Calculated properties

| crystal | space group | system | theory | remark | result |
|---|---|---|---|---|---|
| RbAu$_{2}$Sb$_{2}$ | C2/m, no. 12 | - | r2SCAN+rVV10 | - | average volume per atom 26.6 Å^3/atom |
| Cu2WSe4 | I-42m | - | r²SCAN | - | high-frequency dielectric constant ε$_{∞}$ (r2SCAN) 7.29 |
| AgMg$_{4}$Ti$_{5}$O$_{16}$ | P1, no. 1 | - | r²SCAN | - | shear modulus 60 GPa; tensile modulus 157 GPa |
| Ge$_{2}$SiS$_{6}$(011) | Ibam, no. 72 | - | r²SCAN | - | surface energy per unit area 0.31 J m-2 |
| CsAg$_{3}$Se$_{2}$ | C2/m, no. 12 | - | HSE | - | computed smallest direct gap 0.98 eV |
| La$_{4}$NiSi$_{5}$O$_{18}$ | Pm, no. 6 | - | r²SCAN | - | maximum local magnetic moment 1.19 μB; saturation magnetisation μ_0M_s 0.06 T |
| ZrV3C | Pnma | - | r²SCAN | - | net spin moment 0.00 μB/atom |
| BaGeSi$_{3}$O$_{9}$ | P$\bar{6}$c2, no. 188 | - | r2SCAN+rVV10 | - | DOS effective mass of electrons m$_{de}$ 0.54 m_0; valence-band DOS effective mass 6.90 m_0; closest approach in energy of the next band to the lowest conduction band in the vicinity of the CBM 1.23 eV; lightest principal electron mass 0.43 m_0; effective electron mass m$_{n}$* in the direction of largest mass 0.63 m_0; abs(E$_{c}$↑ − E$_{c}$↓) 0.00 eV |
| Ba$_{3}$MgO(310) | Pm$\bar{3}$m, no. 221 | - | r2SCAN+rVV10 | - | work function φ 2.43 eV |
| orthorhombic aluminum molybdate | - | point defect P$_{\mathrm{Mo}}$ | the study of a defect (r2SCAN, against HSE06's band edges, with one trapped carrier's self-interaction removed) | - | defect formation energy at mid-gap under the most favorable growth conditions 1.28 eV |
| NaC$_{5}$H$_{2}$O$_{5}$N$_{3}$·2H$_{2}$O(001) | P$\bar{1}$, no. 2 | - | r²SCAN | a learned potential puts a cut that couldn't be used 0.06 J/m² lower | IE (semilocal DFT) 6.64 eV; electron affinity (semilocal DFT) 4.21 eV |
| Y2RhSi2 | C2/m | - | r²SCAN | - | volumetric mass density 5.70 g/cm^3; E$_{compound}$ − E$_{competing}$ phases -4 meV per atom; E$_{coh}$ per atom 5.64 eV atom⁻¹; total DOS at the Fermi energy 0.40 per eV per atom |
| C15 MgCu$_{2}$(111) | - | - | r²SCAN | - | surface energy per unit area 1.41 J m-2 |
| Ag$_{3}$HfF$_{7}$ | Cm, no. 8 | - | DD-r2SCANH with spin-orbit coupling | - | bandgap difference (lowest direct − fundamental, DD-r2SCANH) 0.06 eV |
| yttrium disulfide (YS$_{2}$) | P2$_{1}$/c, no. 14 | - | r²SCAN | - | computed smallest direct gap 1.49 eV |
| In$_{32}$AsP$_{31}$ | P$\bar{4}$3m, no. 215 | - | HSE | - | computed energy band gap 1.39 eV |